Computed values

| Crystal | Case | Method | Remark | Result |
|---|---|---|---|---|
| Pca2₁ Hf0.5Zr0.5O2 with an uncompensated oxygen-vacancy concentration of 4.69% of the O sublattice | stress-free, one Hf16Zr16O61 SQS, monodomain, 1 = long axis, 3 = polarization direction with fluorite as the nonpolar reference | HSE | not checked against measurements | piezoelectric constant e33 -1.74 C/m²; piezoelectric constant e31 -1.59 C/m²; piezoelectric constant e32 -1.48 C/m²; piezoelectric constant e15 -0.25 C/m²; piezoelectric constant e24 0.59 C/m² |
| Al0.67Sc0.33N (wurtzite, compensated vacancies, cation sites 2.08% vacant, N sites 2.08% vacant) | fully relaxed, single Al31Sc16N47 SQS, single domain | HSE | - | piezoelectric constant e33 2.63 C/m²; piezoelectric constant e31 -0.64 C/m²; piezoelectric constant e15 -0.20 C/m²; piezoelectric constant e31,f of a clamped film -2.46 C/m² |